{"formula": "Zr2Ti3Si4", "sg": "P21/c", "xc": "revTPSS", "DOS near EF (about ±0.4 eV) [states/eV per atom]": 0.621}
{"formula": "NiVO₄", "sg": "P2/c", "xc": "WC", "DOS near EF (about ±0.4 eV) [states/eV per atom]": 0.425, "spin polarization P close to the Fermi level [%]": 40.18, "largest local magnetic moment (spin contribution) [μB]": 0.710}